First-principles data

* IrZr₂ (I4/mcm, #140), (301)-oriented surface: r2SCAN surface energy σ 2.04 J/m²
* Fe₃MnTa₂ (P6₃/mmc, #194), (112̄1)-oriented surface: r2SCAN surface energy σ 2.91 J/m²
* Re₂Ti (I4/mmm, #139), (110)-oriented surface: r2SCAN surface energy σ 3.11 J/m²
* Bi₂Ge₃Se₆ (R3m, #160), (0001)-oriented surface: r2SCAN+rVV10 surface energy σ 0.17 J/m²
* BiFePd₆ (Fm3̄m, #225), (331)-oriented surface: r2SCAN surface energy σ 1.41 J/m²
* F₄O₃P₂ (Pcca, #54), (101)-oriented surface: r2SCAN+rVV10 surface energy σ 0.19 J/m²
* Al₃NZr₅ (P6₃/mcm, #193), (213̄1)-oriented surface: r2SCAN surface energy σ 1.91 J/m²
* Ti2PdC (P63/mmc), (0001) surface: r2SCAN surface energy σ 1.76 J/m²
* FeNdO₃ (Pnma, #62), (120)-oriented surface: r2SCAN+U surface energy σ 1.46 J/m²
* In₂SeTe₂ (Cc, #9), (010)-oriented surface: r2SCAN+rVV10 surface energy σ 0.41 J/m²
* BaCrF₅ (P2₁2₁2₁, #19), (110)-oriented surface: r2SCAN+U surface energy σ 0.46 J/m²
* alpha-Si3N4 (P31c), (0001) surface: r2SCAN+rVV10 surface energy σ 2.96 J/m² [lab value: Si3N4 (phase not stated): mean surface energy = 1.8 J/m² (clean powder surface)]
* AsMgPSi (I2₁2₁2₁, #24), (102)-oriented surface: r2SCAN surface energy σ 0.82 J/m²
* Na₂S₄SiSr (I4̄2m, #121), (100)-oriented surface: r2SCAN surface energy σ 0.38 J/m²
* IrKP (Cmce, #64), (100)-oriented surface: r2SCAN+rVV10 surface energy σ 0.37 J/m²
* hexagonal Fe₃Ge, (213̄0)-oriented surface: r2SCAN surface energy σ 1.70 J/m²
* CrCu₆O₈ (Fm3̄m, #225), (110)-oriented surface: r2SCAN surface energy σ 0.77 J/m²
* As₃CaRh₅ (Cmcm, #63), (021)-oriented surface: r2SCAN surface energy σ 1.32 J/m²
* BiLaSn (Cmcm, #63), (151)-oriented surface: r2SCAN+rVV10 surface energy σ 1.00 J/m²
* BeCdGe₂P₄ (I4̄, #82), (110)-oriented surface: r2SCAN surface energy σ 0.85 J/m²
* B2 CaO, (211)-oriented surface: r2SCAN (remark: perhaps lowered by a distortion) surface energy σ 0.57 J/m² [lab value: CaO (Fm-3m): mean surface energy = 1.31 J/m² (296 K, total surface energy, heat of solution)]
* CdGeP₂ chalcopyrite, (211)-oriented surface: r2SCAN+rVV10 surface energy σ 0.95 J/m²
* FeNdRu (Imma, #74), (011)-oriented surface: r2SCAN surface energy σ 1.52 J/m²
* L21 Co₂SiTi, (211)-oriented surface: r2SCAN surface energy σ 2.79 J/m²
* BaLaMgO₆Ru (I4̄, #82), (001)-oriented surface: r2SCAN (remark: may be polar) surface energy σ 1.32 J/m²
* Zn2CrN3 (Cmc21), (010) surface: r2SCAN surface energy σ 1.23 J/m²
* BiKP₂S₆ (P2₁, #4), (001)-oriented surface: r2SCAN+rVV10 surface energy σ 0.30 J/m²
* FeNb₄P (I422, #97), (301)-oriented surface: r2SCAN surface energy σ 2.59 J/m²
* Ti6PtSb (Pm-3), (321) surface: r2SCAN surface energy σ 2.09 J/m²
* beta-Cu₃Ti, (012)-oriented surface: r2SCAN surface energy σ 2.07 J/m²
* Nb₆Sn₅ (Immm, #71), (015)-oriented surface: r2SCAN (remark: perhaps lowered by a distortion) surface energy σ 1.61 J/m²
* Al₃N₄Y (Cm, #8), (313̄)-oriented surface: r2SCAN surface energy σ 1.32 J/m²